Simulation summary

Formula	Space group	Case	Theory	Remark	Shortest F–Sn bond length, q = +2 [Å]
rutile SnO₂	P4₂/mnm	F interstitial (Fᵢ)	DD-RSH-CAM	the guest may have taken a host atom's site; this charge state isn't settled	2.12